Relaxed structures from a DFT study of BeO (P63mc); wurtzite structure, in shear on (0001) along [2-1-10]

They can include metastable forms, forms that only their symmetry keeps from distorting, and reference structures, such as a clean host or a free molecule. Many lattices were held, and may come from another functional.

The crystal (BeO), relaxed in r2SCAN with its shear strain held at 1.4% and its other strains free:
{"group": "Cc", "cell": {"a": 2.694, "b": 4.667, "c": 4.377, "beta": 90.8}, "sites": [["Be", "4a", 0.0004, 0.3334, 0.4996], ["O", "4a", 0.4996, 0.1666, 0.3774]]}

The crystal (BeO), relaxed in r2SCAN with its shear strain held at 3.5% and its other strains free:
{"group": "Cc", "cell": {"a": 2.692, "b": 4.668, "c": 4.381, "beta": 92.0}, "sites": [["Be", "4a", 0.4989, 0.1667, 0.0003], ["O", "4a", 0.0011, 0.3336, 0.1227]]}

The crystal (BeO), relaxed in r2SCAN with its shear strain held at 7% and its other strains free:
{"group": "Cc", "cell": {"a": 2.686, "b": 4.671, "c": 4.396, "beta": 94.0}, "sites": [["Be", "4a", 0.4978, 0.1668, 0], ["O", "4a", 0.0022, 0.3347, 0.123]]}

The crystal (BeO), relaxed in r2SCAN with its shear strain held at 10.5% and its other strains free:
{"group": "Cc", "cell": {"a": 2.677, "b": 4.677, "c": 4.42, "beta": 95.97}, "sites": [["Be", "4a", 0.4967, 0.1669, 0.9995], ["O", "4a", 0.0033, 0.3364, 0.1235]]}

The crystal (BeO), relaxed in r2SCAN with its shear strain held at 14% and its other strains free:
{"group": "Cc", "cell": {"a": 2.665, "b": 4.684, "c": 4.453, "beta": 97.91}, "sites": [["Be", "4a", 0.4955, 0.1669, 0.9988], ["O", "4a", 0.0045, 0.3384, 0.1242]]}

The crystal (BeO), relaxed in r2SCAN with its shear strain held at 17.5% and its other strains free:
{"group": "Cc", "cell": {"a": 2.651, "b": 4.694, "c": 4.491, "beta": 99.82}, "sites": [["Be", "4a", 0.4942, 0.1671, 0.9981], ["O", "4a", 0.0058, 0.3412, 0.1249]]}

The crystal (BeO), relaxed in r2SCAN with its shear strain held at 21% and its other strains free:
{"group": "Cc", "cell": {"a": 2.637, "b": 4.702, "c": 4.533, "beta": 101.69}, "sites": [["Be", "4a", 0.4928, 0.1672, 0.9972], ["O", "4a", 0.0072, 0.3438, 0.1258]]}

The crystal (BeO), relaxed in r2SCAN with its shear strain held at 24.5% and its other strains free:
{"group": "Cc", "cell": {"a": 2.621, "b": 4.713, "c": 4.581, "beta": 103.53}, "sites": [["Be", "4a", 0.4913, 0.1674, 0.9962], ["O", "4a", 0.0087, 0.347, 0.1268]]}

The crystal (BeO), relaxed in r2SCAN with its shear strain held at 28% and its other strains free:
{"group": "Cc", "cell": {"a": 2.607, "b": 4.722, "c": 4.631, "beta": 105.34}, "sites": [["Be", "4a", 0.4897, 0.1675, 0.9951], ["O", "4a", 0.0103, 0.3499, 0.1279]]}

The crystal (BeO), relaxed in r2SCAN with its shear strain held at 35% and its other strains free:
{"group": "Cc", "cell": {"a": 2.576, "b": 4.745, "c": 4.6, "beta": 103.12}, "sites": [["Be", "4a", 0.243, 0.0825, 0.0076], ["O", "4a", 0.134, 0.3937, 0.8694]]}

The crystal (BeO), relaxed in r2SCAN with its shear strain held at 38.5% and its other strains free:
{"group": "Cc", "cell": {"a": 2.562, "b": 4.753, "c": 4.564, "beta": 101.09}, "sites": [["Be", "4a", 0.2579, 0.0827, 0.9907], ["O", "4a", 0.3651, 0.3911, 0.1323]]}

The crystal (BeO), relaxed in r2SCAN with its shear strain held at 31.5% and its other strains free:
{"group": "Cc", "cell": {"a": 2.591, "b": 4.733, "c": 4.634, "beta": 105.17}, "sites": [["Be", "4a", 0.2561, 0.0824, 0.9937], ["O", "4a", 0.3669, 0.3968, 0.1293]]}

The crystal (BeO), relaxed in PBEsol with its shear strain held at 1.4% and its other strains free:
{"group": "Cc", "cell": {"a": 2.696, "b": 4.671, "c": 4.379, "beta": 90.8}, "sites": [["Be", "4a", 0.0006, 0.3334, 0.4996], ["O", "4a", 0.4994, 0.1666, 0.3774]]}

The crystal (BeO), relaxed in PBEsol with its shear strain held at 3.5% and its other strains free:
{"group": "Cc", "cell": {"a": 2.694, "b": 4.671, "c": 4.384, "beta": 92.0}, "sites": [["Be", "4a", 0.4986, 0.1667, 0.0002], ["O", "4a", 0.0014, 0.3337, 0.1228]]}

The crystal (BeO), relaxed in PBEsol with its shear strain held at 7% and its other strains free:
{"group": "Cc", "cell": {"a": 2.688, "b": 4.675, "c": 4.398, "beta": 94.0}, "sites": [["Be", "4a", 0.0028, 0.3332, 0.5001], ["O", "4a", 0.4972, 0.1653, 0.3769]]}

The crystal (BeO), relaxed in PBEsol with its shear strain held at 10.5% and its other strains free:
{"group": "Cc", "cell": {"a": 2.678, "b": 4.681, "c": 4.422, "beta": 95.97}, "sites": [["Be", "4a", 0.0043, 0.333, 0.5007], ["O", "4a", 0.4957, 0.1637, 0.3763]]}

The crystal (BeO), relaxed in PBEsol with its shear strain held at 14% and its other strains free:
{"group": "Cc", "cell": {"a": 2.665, "b": 4.689, "c": 4.452, "beta": 97.91}, "sites": [["Be", "4a", 0.4941, 0.1672, 0.9986], ["O", "4a", 0.0059, 0.3385, 0.1244]]}

The crystal (BeO), relaxed in PBEsol with its shear strain held at 17.5% and its other strains free:
{"group": "Cc", "cell": {"a": 2.65, "b": 4.698, "c": 4.491, "beta": 99.83}, "sites": [["Be", "4a", 0.4925, 0.1675, 0.9977], ["O", "4a", 0.0075, 0.3412, 0.1253]]}

The crystal (BeO), relaxed in PBEsol with its shear strain held at 21% and its other strains free:
{"group": "Cc", "cell": {"a": 2.634, "b": 4.708, "c": 4.532, "beta": 101.71}, "sites": [["Be", "4a", 0.0094, 0.3321, 0.5034], ["O", "4a", 0.4906, 0.156, 0.3736]]}

The crystal (BeO), relaxed in PBEsol with its shear strain held at 24.5% and its other strains free:
{"group": "Cc", "cell": {"a": 2.617, "b": 4.719, "c": 4.577, "beta": 103.56}, "sites": [["Be", "4a", 0.4886, 0.1683, 0.9955], ["O", "4a", 0.0114, 0.3471, 0.1275]]}

The crystal (BeO), relaxed in PBEsol with its shear strain held at 28% and its other strains free:
{"group": "Cc", "cell": {"a": 2.601, "b": 4.728, "c": 4.626, "beta": 105.37}, "sites": [["Be", "4a", 0.4862, 0.1687, 0.9942], ["O", "4a", 0.0138, 0.3502, 0.1288]]}

The crystal (BeO), relaxed in PBEsol with its shear strain held at 35% and its other strains free:
{"group": "Cc", "cell": {"a": 2.565, "b": 4.75, "c": 4.587, "beta": 103.01}, "sites": [["Be", "4a", 0.2388, 0.0806, 0.0088], ["O", "4a", 0.1382, 0.3934, 0.8682]]}

The crystal (BeO), relaxed in PBEsol with its shear strain held at 38.5% and its other strains free:
{"group": "Cc", "cell": {"a": 2.548, "b": 4.758, "c": 4.549, "beta": 100.92}, "sites": [["Be", "4a", 0.2363, 0.0803, 0.0108], ["O", "4a", 0.1407, 0.3906, 0.8662]]}

The crystal (BeO), relaxed in PBEsol with its shear strain held at 31.5% and its other strains free:
{"group": "Cc", "cell": {"a": 2.583, "b": 4.739, "c": 4.625, "beta": 105.09}, "sites": [["Be", "4a", 0.2405, 0.0809, 0.0073], ["O", "4a", 0.1365, 0.3966, 0.8697]]}

The crystal (BeO), relaxed in RPBE with the lattice free:
{"group": "P6_3mc", "cell": {"a": 2.735, "c": 4.441}, "sites": [["Be", "2b", "1/3", "2/3", 0.9995], ["O", "2b", "1/3", "2/3", 0.3775]]}

The crystal (BeO), relaxed in RPBE with its shear strain held at 1.4% and its other strains free:
{"group": "Cc", "cell": {"a": 2.735, "b": 4.738, "c": 4.442, "beta": 90.8}, "sites": [["Be", "4a", 0.4996, 0.1666, 0.0005], ["O", "4a", 0.0004, 0.3334, 0.1225]]}

The crystal (BeO), relaxed in RPBE with its shear strain held at 3.5% and its other strains free:
{"group": "Cc", "cell": {"a": 2.733, "b": 4.739, "c": 4.446, "beta": 92.0}, "sites": [["Be", "4a", 0.4989, 0.1667, 0.0004], ["O", "4a", 0.0011, 0.3337, 0.1226]]}

The crystal (BeO), relaxed in RPBE with its shear strain held at 7% and its other strains free:
{"group": "Cc", "cell": {"a": 2.727, "b": 4.743, "c": 4.462, "beta": 94.0}, "sites": [["Be", "4a", 0.4979, 0.1668, 0.0001], ["O", "4a", 0.0021, 0.3347, 0.1229]]}

The crystal (BeO), relaxed in RPBE with its shear strain held at 10.5% and its other strains free:
{"group": "Cc", "cell": {"a": 2.718, "b": 4.749, "c": 4.487, "beta": 95.97}, "sites": [["Be", "4a", 0.4968, 0.1668, 0.9996], ["O", "4a", 0.0032, 0.3363, 0.1234]]}

The crystal (BeO), relaxed in RPBE with its shear strain held at 14% and its other strains free:
{"group": "Cc", "cell": {"a": 2.706, "b": 4.754, "c": 4.519, "beta": 97.91}, "sites": [["Be", "4a", 0.0043, 0.3331, 0.5011], ["O", "4a", 0.4957, 0.1617, 0.3759]]}

The crystal (BeO), relaxed in RPBE with its shear strain held at 17.5% and its other strains free:
{"group": "Cc", "cell": {"a": 2.693, "b": 4.763, "c": 4.558, "beta": 99.82}, "sites": [["Be", "4a", 0.0055, 0.3331, 0.5018], ["O", "4a", 0.4945, 0.1591, 0.3752]]}

The crystal (BeO), relaxed in RPBE with its shear strain held at 21% and its other strains free:
{"group": "Cc", "cell": {"a": 2.678, "b": 4.774, "c": 4.602, "beta": 101.69}, "sites": [["Be", "4a", 0.4932, 0.167, 0.9973], ["O", "4a", 0.0068, 0.3438, 0.1257]]}

The crystal (BeO), relaxed in RPBE with its shear strain held at 24.5% and its other strains free:
{"group": "Cc", "cell": {"a": 2.663, "b": 4.784, "c": 4.65, "beta": 103.53}, "sites": [["Be", "4a", 0.0082, 0.3328, 0.5037], ["O", "4a", 0.4918, 0.1533, 0.3733]]}

The crystal (BeO), relaxed in RPBE with its shear strain held at 28% and its other strains free:
{"group": "Cc", "cell": {"a": 2.648, "b": 4.795, "c": 4.699, "beta": 105.35}, "sites": [["Be", "4a", 0.4902, 0.1672, 0.9953], ["O", "4a", 0.0098, 0.3497, 0.1277]]}

The crystal (BeO), relaxed in RPBE with its shear strain held at 35% and its other strains free:
{"group": "Cc", "cell": {"a": 2.617, "b": 4.817, "c": 4.672, "beta": 103.15}, "sites": [["Be", "4a", 0.2563, 0.0829, 0.9926], ["O", "4a", 0.3667, 0.394, 0.1304]]}

The crystal (BeO), relaxed in RPBE with its shear strain held at 38.5% and its other strains free:
{"group": "Cc", "cell": {"a": 2.603, "b": 4.829, "c": 4.636, "beta": 101.1}, "sites": [["Be", "4a", 0.2431, 0.0834, 0.0091], ["O", "4a", 0.1339, 0.3912, 0.8679]]}

The crystal (BeO), relaxed in RPBE with its shear strain held at 31.5% and its other strains free:
{"group": "Cc", "cell": {"a": 2.632, "b": 4.806, "c": 4.705, "beta": 105.19}, "sites": [["Be", "4a", 0.2445, 0.0828, 0.0061], ["O", "4a", 0.1325, 0.3971, 0.8709]]}
